DFT results

[TPSS] tetragonal Ni2SrAs2 in I4/mmm, tetragonal: formation energy from the elements = -0.65 eV per atom
[DFT (r2SCAN)] tetragonal Pt4Mo in I4/m, tetragonal, biaxially strained by -0.5% in the (001) plane: average volume per atom = 15.1 Å³/atom
[DFT (PBEsol)] trigonal AlSiP in P3m1, trigonal, biaxially strained by -4.5% in the (0001) plane (remark: without LO-TO splitting): top zone-centre optical mode = 532 cm^-1
[WC] CsBrCl2 in R-3m: conduction-band effective mass = 0.91 m_e
[DFT (PBEsol)] Sc3CoNiZn in I4/mmm: density = 5.540 g/cm³, average nearest-neighbor distance ⟨dNN⟩ = 2.707 Å, a-axis lattice constant = 4.451 Å, c lattice constant = 19.24 Å, mean bond length at the Co site for 8-fold coordination = 2.694 Å, mean bond length at the Ni site for 8-fold coordination = 2.693 Å
[DFT (r2SCAN)] HfWSi in Pnma: near-Fermi-level density of states (DOS, window half-width ≈ 0.4 eV) = 0.375 states/eV per atom, isotropic shear modulus μ (Hill approximation) = 118.1 GPa, E_VRH = 298.9 GPa, Poisson's ratio (Hill) = 0.266, vL (polycrystal) = 5.304 km/s, aggregate shear-wave velocity VS = 2.995 km/s
[revTPSS] monoclinic Cd4SSe3 in Pm, monoclinic, biaxially strained by +1.6% in the (001) plane: strain energy = 2.615 meV/atom, average in-plane stress (tensile positive) = 1.025 GPa
[DFT (r2SCAN)] tetragonal Zn2V6C in I4/mmm, tetragonal (remark: without LO-TO splitting): top zone-centre optical mode = 726 cm^-1
[DFT (r2SCAN)] HfRuRhGa in F-43m, +4.5% biaxial strain in the (001) plane, other dimensions held: average nearest-neighbor distance ⟨dNN⟩ = 2.781 Å, minimum distance from Rh to its nearest neighbors = 2.781 Å, distance from Rh to its farthest first-shell neighbor = 2.781 Å
[r²SCAN+rVV10+SOC] orthorhombic Pb3SeTe2 in Immm, orthorhombic: formation energy from the elements = -0.45 eV per atom
[AM05] W3Ta2Mo7 in Immm (remark: doubtful: it includes the strain energy of another functional's geometry): ΔH_mix relative to WMo3 (Fm-3m) and WTa3 (Fm-3m) = -83.56 meV/atom
[SCAN0] TaIrCoAl in R3m: calculated band-gap energy = 1.93 eV